Computed values

Formula & System & Theory & Remark & Total Bader charge of the molecule [e] & Molecular spin moment ratio μ$_{mol}$/μ$_{free}$ & Molecular bond length [Å] & Maximum displacement d$_{max}$ of any glass atom [Å] & Glass strain energy [eV] \\
\hline
MgSiO$_{3}$ in the amorphous state & one triplet O2 molecule, at one cell's bottleneck, in a ring of 2 Mg, 4 Si and 6 O atoms, centred 1.97 Å from the nearest atom of the undisturbed glass, closest contact O to O 2.25 Å, at the transition state & r2SCAN+rVV10 & a learned potential made the glass; bonds of the glass change; the search can miss sites where the gas takes an electron or reacts; a lower path may be missing & -0.24 & 0.90 & 1.237 & 0.51 & 1.10 \\